Calculated properties

Task: estimate the r2SCAN result for the (100) surface of GaAl2PAs2 in Immm (3.6 Å film).
Answer: surface energy 0.40 J/m2

Q: What does PBEsol give for CoPt₂Ni (1 0 0) in I4/mmm (film thickness 5.7 Å)?
A: The surface energy is 2.55 J/m2.

Task: estimate the MS1 result for the (010) surface of Sc2Te3 in C2/m (18.2 Å film) (remark: doubtful: it includes the strain energy of another functional's geometry).
Answer: surface energy 0.33 J/m2

Q: What does r2SCAN give for SrTiN₂ (1 0 0) in P4/nmm (film thickness 17.3 Å)?
A: The surface energy is 1.36 J/m2.

Q: What does PBEsol give for D024 ZrPt₃ (0001) (film thickness 6.9 Å)?
A: The surface energy is 2.11 J/m2.

Task: estimate the PBEsol result for Nb₃Ru (0 0 1) in Cmcm (film thickness 6.8 Å).
Answer: surface energy 2.68 J/m2

Q: What does PBEsol+SOC give for UCu₂Ge₂ (1 0 0) in I4/mmm (film thickness 4.0 Å)?
A: The surface energy is 1.64 J/m2.

Q: What does r2SCAN give for GaAlBi₂ (1 1 0) in I4̄2d (film thickness 9.0 Å)?
A: The surface energy is 0.43 J/m2.

Task: estimate the r2SCAN result for NiYb (0 1 0) in Pnma (film thickness 7.8 Å).
Answer: surface energy 1.26 J/m2

Q: What does HSE06 give for NiCuAl₃ (112̄0) in R3m (film thickness 8.3 Å) (remark: doubtful: it includes the strain energy of another functional's geometry)?
A: The surface energy is 1.39 J/m2.

Q: What does r2SCAN+SOC give for TaGe (0 0 1) in P2₁3 (film thickness 12.7 Å) (remark: doubtful: it includes the strain energy of another functional's geometry)?
A: The surface energy is 2.02 J/m2.

Q: What does LDA give for InGaNSb (1 0 0) in Pmn2₁ (film thickness 5.7 Å) (remark: doubtful: it includes the strain energy of another functional's geometry)?
A: The surface energy is 0.63 J/m2.

Q: What does vdW-DF-C09 give for ScHfIrPd (1 1 0) in F4̄3m (film thickness 6.9 Å) (remark: doubtful: it includes the strain energy of another functional's geometry)?
A: The surface energy is 1.94 J/m2.

Q: What does r2SCAN give for FrVTe₂ (1 0 0) in C2/c (film thickness 11.3 Å)?
A: The surface energy is 0.17 J/m2.

Task: estimate the HSE06 result for monoclinic MnGeO₃ (0 0 1) (film thickness 10.3 Å) (remark: not the ground state).
Answer: surface energy 0.98 J/m2

Q: What does r2SCAN give for Pd₄BiAs₃ (0 1 0) in Imm2 (film thickness 6.0 Å)?
A: The surface energy is 1.09 J/m2.

Task: estimate the HSE06 result for Li₉BiSb₂ (0 0 1) in Immm (film thickness 20.8 Å).
Answer: surface energy 0.57 J/m2

Task: estimate the PBEsol result for Ba₂CaS₃ (1 0 0) in Immm (film thickness 8.6 Å).
Answer: surface energy 0.73 J/m2

Task: estimate the PBEsol result for V₁₀Mo (0 0 1) in C2/m (film thickness 5.6 Å).
Answer: surface energy 3.21 J/m2

Task: estimate the MS0 result for LaNbPO (1 0 0) in P4/nmm (film thickness 10.0 Å) (remark: doubtful: it includes the strain energy of another functional's geometry).
Answer: surface energy 1.41 J/m2

Task: estimate the LDA result for the (11-20) surface of BaIrIn2 in R3m (9.3 Å film) (remark: doubtful: it includes the strain energy of another functional's geometry).
Answer: surface energy 0.99 J/m2

Task: estimate the HSE06 result for SrMn₂F₆ (0 1 0) in C2/m (film thickness 8.1 Å) (remark: not the ground state).
Answer: surface energy 0.40 J/m2

Q: What does LDA give for the (101) surface of LaTa2Fe3 in P4/mmm (11.6 Å film) (remark: doubtful: it includes the strain energy of another functional's geometry)?
A: The surface energy is 2.49 J/m2.

Q: What does HSE12 give for CaAuIn (1 0 0) in Pnma (film thickness 10.9 Å) (remark: doubtful: it includes the strain energy of another functional's geometry)?
A: The surface energy is 0.89 J/m2.